Compound & Symmetry & Method & Result \\
\hline
Rb2NaMnBr6 & Fm-3m & r²SCAN+U+rVV10 & μ$_{0M}$ 0.15 T; DOS spin polarization at E$_F$ 100 % \\
Fe$_6$BC & Pmc2$_1$ & r²SCAN & μ$_{0M}$ 2.11 T; DOS spin polarization at E$_F$ -48 % \\
Sc$_2$FeCo$_3$ intermetallic & R$\bar{3}$m & r²SCAN & μ$_{0M}$ 0.70 T; DOS spin polarization at E$_F$ -51 % \\
SrEuTcH$_6$ (strontium europium technetium hydride) & F$\bar{4}$3m & r²SCAN & μ$_{0M}$ 0.65 T \\